Simulation summary

RPBE//r²SCAN+rVV10 gives the reaction O-H* + ZrCl4 → O-ZrCl3* + HCl (first ligand exchange) on hydroxylated monoclinic HfO2(001), with 7.6 bridging OH per nm² (lateral cell size 1.06 nm²) (remark: r2SCAN+rVV10 missed its lab check on barriers; a higher saddle may lie on the way; a lower path may exist) an activation barrier (from the adsorbed state) of 1.09 eV, a transition-state energy (relative to the separated reactants) of 0.53 eV, a reverse barrier (from the adsorbed products) of 0.35 eV and an overall barrier (largest rise from any state to a later one, desorption included) of 1.09 eV.
transition-state theory on r²SCAN+rVV10 gives the reaction [C6H6N]* + GaMe3 → Me* + [C6H6N]GaMe2 (GaMe3 = trimethylgallium) at a full inhibitor layer of aniline (bound by aniline + OH* → C6H6N* + H2O; 4.5 per nm²) on amorphous Al₂O₃ with 7.2 OH per 100 Å² of surface (1.11 nm² supercell, gas pressure 10 Pa) (remark: not checked against measurements; from a constrained structure, not a true saddle; one patch of a glass that a learned potential made; the slab has a lower form; with estimated vibrations) a log10 of the prefactor of the reaction from the adsorbed state in s⁻¹ (250 °C) of 8.5 and a log10 of the rate constant of the reaction from the adsorbed state in s⁻¹ (250 °C) of -14.9.
r²SCAN predicts that an O atom (of a hydroxyl; neighbours Ga at 1.86 Å (which has 4 O), In at 2.13 Å (5 O); H at 0.973 Å; 0.97 Å from the defect) at interstitial H (charge +1; as a hydroxyl; nearest metals Ga at 2.3 Å, Zn at 2.7 Å, In at 2.7 Å, Ga at 2.9 Å and In at 2.9 Å) in amorphous In-Ga-Zn oxide (In:Ga:Zn = 1:3:2) (remark: not checked against measurements; a learned potential made the glass; without the cell's charged background, about 0.2 eV higher per unit of positive charge; with the core hole its sign may differ) has an initial-state O 1s binding-energy shift (relative to its element's mean in the defect-free film) of 1.15 eV and an initial-state O 1s binding-energy shift (relative to the same atom without the defect) of 1.02 eV.
rev-vdW-DF2 gives one Nb atom on free-standing monolayer 1H-TaS2 with O in place of one S of the upper face (remark: not checked against measurements) a barrier to pass through the sheet from where it lands (from above) of 3.07 eV and a barrier to pass through the sheet from where it lands (from below) of 2.72 eV.
rev-vdW-DF2 predicts that C2 on the (0001) surface of ruthenium precovered with 5.9 nitrogen atoms per nm² (lateral cell area: 1.02 nm²) (remark: the layer rearranges into a higher form than its reference, and a lower one may exist) has a shortest bond from adsorbate C to surface Ru of 2.02 Å and a C-C bond length within the adsorbate of 1.34 Å.
r²SCAN predicts that a Zn atom (with a share of the trapped electrons; neighbours O at 1.95, 1.99 and 2.03 Å; nearest metal Ga at 2.47 Å; 1.5 Å from the defect) at an O vacancy holding one H (charge -1; as H on metal; the missing O was bonded to 2 Ga and 1 Zn; nearest metals Zn at 1.5 Å, Ga at 1.7 Å, Ga at 2.1 Å, In at 3.3 Å and In at 3.8 Å) in a-InGaZnO₄ (low density, 5.24 g/cc) (remark: not checked against measurements; a learned potential made the glass; metals trap two of the electrons, and in HSE06 such forms are almost never as stable as charge +1; without the cell's charged background, about 0.2 eV higher per unit of positive charge; with the core hole its sign may differ) has an initial-state Zn 1s binding-energy shift (relative to its element's mean in the defect-free film) of 0.18 eV and an initial-state Zn 1s binding-energy shift (relative to the same atom without the defect) of 0.36 eV.
r²SCAN gives an O atom (neighbours Zn at 1.93 Å (which has 3 O), Zn at 2.00 Å (4 O), Zn at 2.01 Å (4 O), Zn at 2.01 Å (4 O); 2.21 Å from the defect) at an O vacancy (charge +1; the missing O was bonded to 1 In and 3 Zn; nearest metals In at 1.6 Å, Zn at 2.0 Å, Zn at 2.2 Å, Zn at 2.6 Å and Zn at 3.0 Å) in amorphous In-Ga-Zn oxide (In:Ga:Zn = 5:1:6) (remark: not checked against measurements; a learned potential made the glass; this form is never the stable one in HSE06) an isotropic ¹⁷O hyperfine coupling of -59.4 MHz, a principal ¹⁷O hyperfine value (smallest in size) of -48.8 MHz, a principal ¹⁷O hyperfine value (middle in size) of -49.0 MHz and a principal ¹⁷O hyperfine value (largest in size) of -80.4 MHz.
CCSD(T)//ωB97X-D3(BJ) predicts that the gas-phase dissociative ionization e⁻ + GaI3 → GaI2 + I⁺ + 2 e⁻ (remark: not checked against measurements) has a thermochemical threshold energy at 0 K of 13.02 eV.
DD-PBE0 predicts that the molecular O₂ interstitial defect in a-Ga₂O₃ (void-adjacent site whose q = 0 configuration is triplet O₂ with neither O metal-bound) (remark: a learned potential made the glass; not checked against measurements, and a related check on crystals missed; one site in one model) has an effective correlation energy U of -0.02 eV.
LDA on r²SCAN+rVV10 geometries predicts that an unsupported 6-cation-layer HfO₂ (101) slab cleaved from the tetragonal P42/nmc phase (indexed on a 3.6 × 3.6 × 5.2 Å cell, bare, doped with 1 Al for Hf and 1 F for O per 45 Å² cell, dopants in the outermost cation layer) (remark: not checked against measurements; the doped film is only metastable) has a solution energy (taking up corundum and HF and giving off monoclinic HfO2 and H2O) of -0.829 eV per Al and a change on doping in the vacuum-level step (face near the dopants minus far face) of 0.09 eV.
r²SCAN+rVV10 predicts that a Pca2_1 Hf₀.₅Zr₀.₅O₂ (100) slab in vacuum (6 cation layers) (polar along c, Hf and Zr ordered in alternate layers, after adsorption of 1 H₂O on each face of the 26 Å² cell) (remark: not checked against measurements) has an energy relative to the bulk monoclinic (P21/c) phase and free H2O at 0 K of 186.8 meV per cation and an energy of the crystal that it was cut from relative to the bulk monoclinic (P21/c) phase of 38.7 meV per cation.
r²SCAN predicts that an extra Rh atom in amorphous Mo2C (relaxed from the largest voids, mean over sites) (remark: not checked against measurements; a learned potential made the glass) has a solution energy (against bulk Rh) of 0.73 eV.
scalar-relativistic LDA gives an isolated neutral Pd–Re atom pair (lowest-energy electronic solution found, classical scattering integral over the repulsive part of the pair potential, energy as E_CM) (remark: not checked against measurements) a momentum-transfer cross section (at 100 eV) of 4.88 Å², a momentum-transfer cross section (at 300 eV) of 3.31 Å², a momentum-transfer cross section (at 1000 eV) of 1.98 Å² and a momentum-transfer cross section (at 3000 eV) of 1.13 Å².
r²SCAN gives Sc substituting for Al at the (110) antiphase boundary in cubic nickel monoaluminide (NiAl) (space group Pm3̄m) (fault vector 1/2[11̄1], slid laterally off the ideal configuration) (remark: not checked against measurements) a segregation energy (on the site nearest the fault plane, negative if bound) of -0.136 eV.
optB88-vdW//rev-vdW-DF2 predicts that the dissociation step *BH₂OH → *BH₂ + *OH on the (110) facet of Mo (remark: the same calculation in rev-vdW-DF2 missed its lab check) has an activation barrier from the adsorbed reactant of 0.67 eV and an energy of the transition state relative to the gas-phase reactant of -1.38 eV.
B2GP-PLYP-D3(BJ)//ωB97X-D3(BJ) gives NCO⁻ formation from SiCl₂(NCO) by gas-phase DEA with loss of neutral SiCl₂ (remark: not checked against measurements) a thermochemical threshold energy at 0 K of -0.28 eV.
r²SCAN gives an O atom (bonded to 2 Ga and 1 Zn; 3.40 Å from the defect) at an O vacancy holding one H (charge -1; as H on metal; the missing O was bonded to 1 Ga and 3 Zn; nearest metals Zn at 1.4 Å, Zn at 1.4 Å, Zn at 1.6 Å, Zn at 3.4 Å and Zn at 3.4 Å) in amorphous In-Ga-Zn oxide (In:Ga:Zn = 1:3:6) (remark: not checked against measurements; a learned potential made the glass; metals trap two of the electrons, and in HSE06 such forms are almost never as stable as charge +1; without the cell's charged background, about 0.2 eV higher per unit of positive charge; with the core hole its sign may differ) an initial-state O 1s binding-energy shift (relative to its element's mean in the defect-free film) of -0.44 eV and an initial-state O 1s binding-energy shift (relative to the same atom without the defect) of -0.09 eV.
LAK gives monoclinic YNi₂B₂ (space group C2/c) (relaxed using the r2SCAN functional, b the shortest axis and a the longest) a mean Fermi velocity of 3.79 ×10⁵ m/s.
optB88-vdW//r²SCAN+rVV10 predicts that the reaction aniline → NHPh* + H* (by N-H scission, opening one of the surface's Si-O bonds) on α-cristobalite SiO₂(101) with a surface Si-H density of 4.9 nm⁻² (slab cell with a surface area of 1.63 nm²) (remark: r2SCAN+rVV10 missed its lab check on barriers) has an activation barrier (from the adsorbed state) of 1.98 eV and a transition-state energy (relative to the separated reactants) of 1.40 eV.
r²SCAN predicts that a Ga atom (bonded to 4 O at 1.81 to 1.90 Å) (the higher in coupling of 2 such) in amorphous 2:3:1 indium-gallium-zinc oxide (quenched structure 2, no defects) (remark: such values missed their lab check; a learned potential made the glass) has a quadrupole coupling C_Q of ⁷¹Ga of 19.5 MHz and a field-gradient asymmetry η of 0.25.
r²SCAN+rVV10 predicts that the etch step (*Si)3Si• + Br2(g) → (*Si)3SiBr + Br(g) (the dangling bond taking Br from Br2) on F-terminated Si(111) with one F per top-layer Si atom (A = 1.15 nm² per surface cell) (remark: not checked against measurements; without the halogen atom's spin-orbit coupling) has an adsorption energy before reaction (negative if bound) of -0.40 eV, a reaction energy (from the separated reactants to the separated products) of -1.40 eV and a reaction energy (from the separated reactants to the adsorbed products, before desorption) of -1.64 eV.
ωB97M-V//ωB97X-D3(BJ) predicts that formation of the Ni(CO)⁻ product ion from gas-phase Ni(CO)(N₂)⁻ by N₂ loss (remark: not checked against measurements; the double hybrid and the other functionals disagree) has a dissociation energy at 0 K of 0.91 eV.
r²SCAN on r²SCAN+rVV10 geometries predicts that a surface W atom (bonded to 10 W, and to Si of the adsorbate; 0.1 Å above the adsorbate-free surface's top heavy atom) beside reacted SiH2I2 (split into SiH2 (on W) and 2 × I (on W)) on bare W(110) slab (coverage = 0.88/nm2) (remark: other products may be lower) has a Bader charge of W (ground state) of 0.08 e and a Bader charge of W (with the core hole, counting its charge) of -0.53 e.
ωB97M-V/SMD//B3LYP-D4 with no outer waters predicts that [Fe(H₂NSO₃)(H₂O)₅]²⁺(aq) (octahedral, sextet, ligand bound by 1 sulfuryl O; ligand, in any protonation state: sulfamate) has an intrinsic atomic orbital charge on Fe of 1.99 e, an intrinsic atomic orbital charge on the H2NSO3 ligand of -0.64 e, a mean intrinsic atomic orbital charge per water ligand of 0.13 e, an intrinsic atomic orbital charge on the most positive H of 0.456 e and a spin population on Fe of 4.39.
r²SCAN+rVV10 gives TiCl₄ on the unhydroxylated, clean rutile TiO₂(110) slab (not dissociated, surface concentration 0.87E14 cm-2) (remark: at best metastable, as a reacted form is lower in r2SCAN+rVV10) a net Bader charge on the adsorbate of 0.04 e and a vacuum level shift on adsorption of -0.57 eV.
CCSD(T)//PBE0-D3(BJ) predicts that the gas-phase reaction Zn(C2H5)I → ZnHI + C2H4 (remark: the same calculation in ωB97M-V missed its lab check on main-group barriers) has an activation enthalpy at 298 K (one step) of 204.9 kJ/mol.
rev-vdW-DF2 predicts that the P_Si defect in the topmost plane of the Si-terminated (101̄2) surface of TaSi₂ (remark: this method missed its lab check on pure metals) has a substitution energy (P taken from gaseous PH3 minus 3/2 H2, Si returned to solid Si) of -1.10 eV and a segregation energy (from the like site 4.2 Å deep, negative if this site is favored) of -0.66 eV.
r²SCAN+rVV10 gives one Rh atom on a perfect, vacancy-free 1T-ZrS₂ ML sheet (freestanding) (at its landing site) a Bader charge of Rh of 0.09 e, a Hirshfeld moment of Rh of 0.66 μB, a net spin moment of 1 μB, a shortest Rh-S distance of 2.30 Å and a shortest Rh-Zr distance of 2.86 Å.
rev-vdW-DF2 gives the dissociation of SiH₄* into SiH₃* and H* on Si-terminated hexagonal MoSi₂(101̄1) (remark: not checked against measurements) a reaction energy (each species adsorbed separately) of -1.01 eV.
LAK on r²SCAN geometries predicts that an O atom (bonded to 2 In and 1 Ga; 3.26 Å from the defect) at an O vacancy holding one H (charge +1; as H on metal; the missing O was bonded to 2 In and 1 Ga; nearest metals Ga at 1.9 Å, In at 2.0 Å, In at 2.1 Å, Ga at 3.4 Å and In at 3.6 Å) in amorphous In-Ga oxide (In:Ga = 2:1) (remark: such values missed their lab check; a learned potential made the glass) has a quadrupole coupling C_Q of ¹⁷O of 5.57 MHz.
PBEsol ΔSCF on r²SCAN+rVV10 geometries predicts that a surface Si atom (bonded to 4 Ni and Si, and to O of the adsorbate; level with the adsorbate-free surface's top heavy atom) beside intact adsorbed W(CO)6 on bare NiSi(010), in the setting Pnma, whose b is the shortest axis (coverage 0.89 per nm²) (remark: its lab check passed, but had no case like this; the thin slab distorts; the surface is metastable, as it has a lower form; a bond of the surface opens) has a core-level Si 2p3/2 binding energy (from the Fermi level, calibrated to one measured line) of 100.06 eV and a core-level Si 2p3/2 binding-energy shift (relative to the substrate's own line) of 0.30 eV.
RPBE//rev-vdW-DF2 gives the surface reaction CH₂C(CH₂)NH₂* → CH₂C(CH₂)NH* + H* on the Ni-terminated δ-Ni₂Si(100) surface (axes b < a < c) an activation barrier from the adsorbed reactant of 1.36 eV.